Computed values

crystal; system; functional; remark; RMS field spread σ_B of the whole In, Ga and H EPR hyperfine pattern about its center of gravity [mT]; standard deviation of the full EPR spectrum due to In, Ga and H hyperfine splittings excluding the largest-contributing nucleus [mT]; spin participation ratio (as a fraction of a cell of about 170 atoms)
amorphous InGaZnO4; "O vacancy holding one H (charge 0; as H on metal; the missing O was bonded to 1 In and 3 Zn; nearest metals In at 1.6 Å, Zn at 2.2 Å, Zn at 2.3 Å, Zn at 3.0 Å and In at 3.2 Å)"; LAK on r²SCAN geometries; "not checked against measurements; a learned potential made the glass; it may ionize in a larger cell; this form is never the stable one in HSE06"; 436.8; 20.8; 0.046